First-principles data

## SrSn2Te3 (C2/m), (010) surface, 13.7 Å film
hybrid DFT (HSE06) results
calculated band-gap energy: 0.5 eV

## Ta₄W (No. 87), (100) surface, 10.9 Å slab
r2SCAN+SOC results
vacuum work function: 4.1 eV

## KGeO₆I (No. 149)
MACE-MPA-0 (machine-learned potential) results
remark: without LO-TO splitting
ω_max(Γ): 656 cm-1

## V₂Se₃ (No. 2)
PET-OMat-S (machine-learned potential) results
remark: not the ground state
lowest zone-center optical phonon frequency (negative if imaginary): 55.99 cm-1

## ScAuSn (No. 186), (10-10) surface, 15.7 Å slab
DFT (r2SCAN) results
density of states within about 0.2 eV of the Fermi energy: 0.342 states/eV per atom

## KCaBiI₆ (No. 149), (11-20) surface, 11.8 Å slab
hybrid DFT (HSE06) results
calculated band-gap energy: 2.8 eV

## SrMg₄ (No. 87), (110) surface, 5.1 Å slab
HISS results
calculated band-gap energy: 0.0 eV

## SbSe2 (C2/m)
LDA+SOC results
calculated Eg^dir: 0.642 eV

## Fe₂PtAl₃ (No. 123), neutral Al vacancy defect (14-fold site), supercell of 24 atoms
MN15-L results
remark: doubtful
net spin magnetization integrated over the cell: 18.01 μB

## MgIn₇La₄Pt₂Li₂ (No. 1)
MACE-MPA-0 (machine-learned potential) results
V/N: 24 Å³ per atom

## U₂RuC₂ (No. 139), (001) surface, 12.3 Å slab
DFT (LDA) results
density of states within about 0.2 eV of the Fermi energy: 1.620 states/eV per atom
largest on-site spin moment: 0.599 μB

## NdNi₂P₂ (No. 139), (100) surface, 3.9 Å slab
DFT (PBEsol) results
vacuum work function: 3.6 eV